crystal & symmetry & theory & result \\
\hline
K2Ge(IO3)6 & R-3 & r2SCAN meta-GGA & 298 K rms displacement ⟨u_c²⟩^(1/2) of potassium atoms 0.149 Å; root-mean-square displacement of potassium perpendicular to the c axis at 298 K 0.132 Å; 298 K rms displacement ⟨u_c²⟩^(1/2) of germanium atoms 0.096 Å; root-mean-square displacement of germanium perpendicular to the c axis at 298 K 0.085 Å; 298 K rms displacement ⟨u_c²⟩^(1/2) of iodine atoms 0.094 Å; root-mean-square displacement of iodine perpendicular to the c axis at 298 K 0.090 Å \\
Cd(H2PO4)2·2H2O & P21/c & r2SCAN+rVV10 & rms displacement of P along the a axis at 298 K 0.112 Å; rms displacement of P along the b axis at 298 K 0.099 Å; 298 K rms displacement ⟨u_c²⟩^(1/2) of phosphorus atoms 0.090 Å; rms displacement of O along the a axis at 298 K 0.138 Å; rms displacement of O along the b axis at 298 K 0.132 Å; 298 K rms displacement ⟨u_c²⟩^(1/2) of oxygen atoms 0.122 Å \\
NaYP2O7 & P21 & r2SCAN meta-GGA & rms displacement of P along the a axis at 298 K 0.080 Å; rms displacement of P along the b axis at 298 K 0.090 Å; 298 K rms displacement ⟨u_c²⟩^(1/2) of phosphorus atoms 0.094 Å; rms displacement of O along the a axis at 298 K 0.109 Å; rms displacement of O along the b axis at 298 K 0.128 Å; 298 K rms displacement ⟨u_c²⟩^(1/2) of oxygen atoms 0.124 Å \\
KLi3Fe(C2O4)3 & C2/c & r2SCAN+U & rms displacement of K along the a axis at 298 K 0.235 Å; rms displacement of K along the b axis at 298 K 0.203 Å; 298 K rms displacement ⟨u_c²⟩^(1/2) of potassium atoms 0.228 Å; rms displacement of Li along the a axis at 298 K 0.143 Å; rms displacement of Li along the b axis at 298 K 0.150 Å; 298 K rms displacement ⟨u_c²⟩^(1/2) of lithium atoms 0.147 Å \\
Mg2CdZnSe4 & I-42m & r2SCAN+rVV10 & 298 K rms displacement ⟨u_c²⟩^(1/2) of magnesium atoms 0.122 Å; root-mean-square displacement of magnesium perpendicular to the c axis at 298 K 0.123 Å; 298 K rms displacement ⟨u_c²⟩^(1/2) of cadmium atoms 0.138 Å; root-mean-square displacement of cadmium perpendicular to the c axis at 298 K 0.130 Å; 298 K rms displacement ⟨u_c²⟩^(1/2) of zinc atoms 0.122 Å; root-mean-square displacement of zinc perpendicular to the c axis at 298 K 0.123 Å \\
Li6Zr2O7 & C2/c & r2SCAN meta-GGA & rms displacement of O along the a axis at 298 K 0.095 Å; rms displacement of O along the b axis at 298 K 0.092 Å; 298 K rms displacement ⟨u_c²⟩^(1/2) of oxygen atoms 0.093 Å \\
Li2Ni3AsO8 & R-3 & r2SCAN+U & 298 K rms displacement ⟨u_c²⟩^(1/2) of oxygen atoms 0.068 Å; root-mean-square displacement of oxygen perpendicular to the c axis at 298 K 0.069 Å \\
LaCo2B2 & I4/mmm & r2SCAN meta-GGA & 298 K rms displacement ⟨u_c²⟩^(1/2) of lanthanum atoms 0.074 Å; root-mean-square displacement of lanthanum perpendicular to the c axis at 298 K 0.078 Å; 298 K rms displacement ⟨u_c²⟩^(1/2) of cobalt atoms 0.070 Å; root-mean-square displacement of cobalt perpendicular to the c axis at 298 K 0.053 Å; 298 K rms displacement ⟨u_c²⟩^(1/2) of boron atoms 0.087 Å; root-mean-square displacement of boron perpendicular to the c axis at 298 K 0.067 Å \\
Na2Fe2OSe2 & I4/mmm & r2SCAN meta-GGA & 298 K rms displacement ⟨u_c²⟩^(1/2) of sodium atoms 0.118 Å; root-mean-square displacement of sodium perpendicular to the c axis at 298 K 0.127 Å; 298 K rms displacement ⟨u_c²⟩^(1/2) of iron atoms 0.115 Å; root-mean-square displacement of iron perpendicular to the c axis at 298 K 0.096 Å; 298 K rms displacement ⟨u_c²⟩^(1/2) of oxygen atoms 0.109 Å; root-mean-square displacement of oxygen perpendicular to the c axis at 298 K 0.085 Å \\
SrMg2S3 & P-3m1 & r2SCAN meta-GGA & 298 K rms displacement ⟨u_c²⟩^(1/2) of strontium atoms 0.092 Å; root-mean-square displacement of strontium perpendicular to the c axis at 298 K 0.084 Å; 298 K rms displacement ⟨u_c²⟩^(1/2) of magnesium atoms 0.100 Å; root-mean-square displacement of magnesium perpendicular to the c axis at 298 K 0.106 Å; 298 K rms displacement ⟨u_c²⟩^(1/2) of sulfur atoms 0.085 Å; root-mean-square displacement of sulfur perpendicular to the c axis at 298 K 0.088 Å \\
Zr3Cu & P4/mmm & r2SCAN meta-GGA & 298 K rms displacement ⟨u_c²⟩^(1/2) of zirconium atoms 0.085 Å; root-mean-square displacement of zirconium perpendicular to the c axis at 298 K 0.081 Å; 298 K rms displacement ⟨u_c²⟩^(1/2) of copper atoms 0.116 Å; root-mean-square displacement of copper perpendicular to the c axis at 298 K 0.125 Å \\
SrZn2Ti2O7 & Imm2 & r2SCAN meta-GGA & rms displacement of Sr along the a axis at 298 K 0.073 Å; rms displacement of Sr along the b axis at 298 K 0.091 Å; 298 K rms displacement ⟨u_c²⟩^(1/2) of strontium atoms 0.094 Å; rms displacement of Zn along the a axis at 298 K 0.081 Å; rms displacement of Zn along the b axis at 298 K 0.103 Å; 298 K rms displacement ⟨u_c²⟩^(1/2) of zinc atoms 0.089 Å \\
Cs3Ca2MgCl9 & P-3m1 & r2SCAN+rVV10 & 298 K rms displacement ⟨u_c²⟩^(1/2) of cesium atoms 0.154 Å; root-mean-square displacement of cesium perpendicular to the c axis at 298 K 0.153 Å; 298 K rms displacement ⟨u_c²⟩^(1/2) of calcium atoms 0.100 Å; root-mean-square displacement of calcium perpendicular to the c axis at 298 K 0.101 Å; 298 K rms displacement ⟨u_c²⟩^(1/2) of magnesium atoms 0.107 Å; root-mean-square displacement of magnesium perpendicular to the c axis at 298 K 0.106 Å \\
Cu2HgO4 & I41/amd & r2SCAN meta-GGA & 298 K rms displacement ⟨u_c²⟩^(1/2) of copper atoms 0.120 Å; root-mean-square displacement of copper perpendicular to the c axis at 298 K 0.095 Å; 298 K rms displacement ⟨u_c²⟩^(1/2) of mercury atoms 0.103 Å; root-mean-square displacement of mercury perpendicular to the c axis at 298 K 0.165 Å; 298 K rms displacement ⟨u_c²⟩^(1/2) of oxygen atoms 0.129 Å; root-mean-square displacement of oxygen perpendicular to the c axis at 298 K 0.104 Å \\
Ca2RhHfO6 & P21/c & r2SCAN meta-GGA & rms displacement of Ca along the a axis at 298 K 0.083 Å; rms displacement of Ca along the b axis at 298 K 0.079 Å; 298 K rms displacement ⟨u_c²⟩^(1/2) of calcium atoms 0.086 Å; rms displacement of Rh along the a axis at 298 K 0.050 Å; rms displacement of Rh along the b axis at 298 K 0.049 Å; 298 K rms displacement ⟨u_c²⟩^(1/2) of rhodium atoms 0.049 Å \\
zircon-type lutetium orthovanadate & - & r2SCAN meta-GGA & 298 K rms displacement ⟨u_c²⟩^(1/2) of lutetium atoms 0.066 Å; root-mean-square displacement of lutetium perpendicular to the c axis at 298 K 0.069 Å; 298 K rms displacement ⟨u_c²⟩^(1/2) of vanadium atoms 0.059 Å; root-mean-square displacement of vanadium perpendicular to the c axis at 298 K 0.068 Å; 298 K rms displacement ⟨u_c²⟩^(1/2) of oxygen atoms 0.087 Å; root-mean-square displacement of oxygen perpendicular to the c axis at 298 K 0.097 Å \\
K2NaInCl6 & P21/c & r2SCAN+rVV10 & rms displacement of In along the a axis at 298 K 0.126 Å; rms displacement of In along the b axis at 298 K 0.118 Å; 298 K rms displacement ⟨u_c²⟩^(1/2) of indium atoms 0.122 Å; rms displacement of Cl along the a axis at 298 K 0.168 Å; rms displacement of Cl along the b axis at 298 K 0.162 Å; 298 K rms displacement ⟨u_c²⟩^(1/2) of chlorine atoms 0.165 Å \\
YB2C2 & P4/mbm & r2SCAN meta-GGA & 298 K rms displacement ⟨u_c²⟩^(1/2) of yttrium atoms 0.063 Å; root-mean-square displacement of yttrium perpendicular to the c axis at 298 K 0.063 Å; 298 K rms displacement ⟨u_c²⟩^(1/2) of boron atoms 0.080 Å; root-mean-square displacement of boron perpendicular to the c axis at 298 K 0.055 Å; 298 K rms displacement ⟨u_c²⟩^(1/2) of carbon atoms 0.081 Å; root-mean-square displacement of carbon perpendicular to the c axis at 298 K 0.054 Å \\
Ti2WO6 & C2/m & r2SCAN+U & rms displacement of Ti along the a axis at 298 K 0.077 Å; rms displacement of Ti along the b axis at 298 K 0.071 Å; 298 K rms displacement ⟨u_c²⟩^(1/2) of titanium atoms 0.083 Å; rms displacement of W along the a axis at 298 K 0.050 Å; rms displacement of W along the b axis at 298 K 0.053 Å; 298 K rms displacement ⟨u_c²⟩^(1/2) of tungsten atoms 0.048 Å \\
Eu2BN2Br & R-3m & r2SCAN meta-GGA & 298 K rms displacement ⟨u_c²⟩^(1/2) of bromine atoms 0.109 Å; root-mean-square displacement of bromine perpendicular to the c axis at 298 K 0.124 Å \\
Mg3Al2N4 & C2/c & r2SCAN meta-GGA & rms displacement of Mg along the a axis at 298 K 0.088 Å; rms displacement of Mg along the b axis at 298 K 0.068 Å; 298 K rms displacement ⟨u_c²⟩^(1/2) of magnesium atoms 0.078 Å; rms displacement of Al along the a axis at 298 K 0.062 Å; rms displacement of Al along the b axis at 298 K 0.060 Å; 298 K rms displacement ⟨u_c²⟩^(1/2) of aluminum atoms 0.059 Å \\
FeAs2O6 & C2/m & r2SCAN+U & rms displacement of O along the a axis at 298 K 0.067 Å; rms displacement of O along the b axis at 298 K 0.068 Å; 298 K rms displacement ⟨u_c²⟩^(1/2) of oxygen atoms 0.073 Å \\
Mg3Ta2O8 & C2/c & r2SCAN meta-GGA & rms displacement of Mg along the a axis at 298 K 0.080 Å; rms displacement of Mg along the b axis at 298 K 0.090 Å; 298 K rms displacement ⟨u_c²⟩^(1/2) of magnesium atoms 0.098 Å; rms displacement of Ta along the a axis at 298 K 0.067 Å; rms displacement of Ta along the b axis at 298 K 0.073 Å; 298 K rms displacement ⟨u_c²⟩^(1/2) of tantalum atoms 0.065 Å \\
Mg3HgS4 & Pmn21 & r2SCAN meta-GGA & rms displacement of S along the a axis at 298 K 0.111 Å; rms displacement of S along the b axis at 298 K 0.113 Å; 298 K rms displacement ⟨u_c²⟩^(1/2) of sulfur atoms 0.116 Å \\
BaSr4O5 & C2/m & r2SCAN meta-GGA & rms displacement of O along the a axis at 298 K 0.093 Å; rms displacement of O along the b axis at 298 K 0.093 Å; 298 K rms displacement ⟨u_c²⟩^(1/2) of oxygen atoms 0.093 Å \\
Al2GeBr8 & C2/m & r2SCAN+rVV10 & rms displacement of Br along the a axis at 298 K 0.184 Å; rms displacement of Br along the b axis at 298 K 0.217 Å; 298 K rms displacement ⟨u_c²⟩^(1/2) of bromine atoms 0.185 Å \\
BaLaCuTe3 & Pnma & r2SCAN+rVV10 & rms displacement of Cu along the a axis at 298 K 0.138 Å; rms displacement of Cu along the b axis at 298 K 0.158 Å; 298 K rms displacement ⟨u_c²⟩^(1/2) of copper atoms 0.141 Å; rms displacement of Te along the a axis at 298 K 0.111 Å; rms displacement of Te along the b axis at 298 K 0.101 Å; 298 K rms displacement ⟨u_c²⟩^(1/2) of tellurium atoms 0.109 Å \\
FeOCl-type zirconium nitride bromide & - & r2SCAN+rVV10 & rms displacement of Zr along the a axis at 298 K 0.064 Å; rms displacement of Zr along the b axis at 298 K 0.065 Å; 298 K rms displacement ⟨u_c²⟩^(1/2) of zirconium atoms 0.098 Å; rms displacement of N along the a axis at 298 K 0.068 Å; rms displacement of N along the b axis at 298 K 0.065 Å; 298 K rms displacement ⟨u_c²⟩^(1/2) of nitrogen atoms 0.111 Å \\
Rb4SiTe4 & P42/nmc & r2SCAN+rVV10 & 298 K rms displacement ⟨u_c²⟩^(1/2) of rubidium atoms 0.190 Å; root-mean-square displacement of rubidium perpendicular to the c axis at 298 K 0.179 Å; 298 K rms displacement ⟨u_c²⟩^(1/2) of silicon atoms 0.146 Å; root-mean-square displacement of silicon perpendicular to the c axis at 298 K 0.137 Å; 298 K rms displacement ⟨u_c²⟩^(1/2) of tellurium atoms 0.176 Å; root-mean-square displacement of tellurium perpendicular to the c axis at 298 K 0.162 Å \\
ZnPtIrO6 & P-31c & r2SCAN meta-GGA & 298 K rms displacement ⟨u_c²⟩^(1/2) of zinc atoms 0.096 Å; root-mean-square displacement of zinc perpendicular to the c axis at 298 K 0.085 Å; 298 K rms displacement ⟨u_c²⟩^(1/2) of platinum atoms 0.072 Å; root-mean-square displacement of platinum perpendicular to the c axis at 298 K 0.055 Å; 298 K rms displacement ⟨u_c²⟩^(1/2) of iridium atoms 0.073 Å; root-mean-square displacement of iridium perpendicular to the c axis at 298 K 0.055 Å \\
CsYZnTe3 & Cmcm & r2SCAN+rVV10 & rms displacement of Cs along the a axis at 298 K 0.144 Å; rms displacement of Cs along the b axis at 298 K 0.143 Å; 298 K rms displacement ⟨u_c²⟩^(1/2) of cesium atoms 0.186 Å; rms displacement of Y along the a axis at 298 K 0.103 Å; rms displacement of Y along the b axis at 298 K 0.134 Å; 298 K rms displacement ⟨u_c²⟩^(1/2) of yttrium atoms 0.105 Å \\
zirconium tin carbide MAX phase & - & r2SCAN meta-GGA & 298 K rms displacement ⟨u_c²⟩^(1/2) of zirconium atoms 0.057 Å; root-mean-square displacement of zirconium perpendicular to the c axis at 298 K 0.059 Å; 298 K rms displacement ⟨u_c²⟩^(1/2) of tin atoms 0.060 Å; root-mean-square displacement of tin perpendicular to the c axis at 298 K 0.095 Å; 298 K rms displacement ⟨u_c²⟩^(1/2) of carbon atoms 0.071 Å; root-mean-square displacement of carbon perpendicular to the c axis at 298 K 0.065 Å \\